PBEsol predicts that CuAu-ordered Ga₀.₅Al₀.₅N ((001) plane strained biaxially by +1%) (remark: doubtful) has a mean in-plane stress, positive in tension of 2.466 GPa.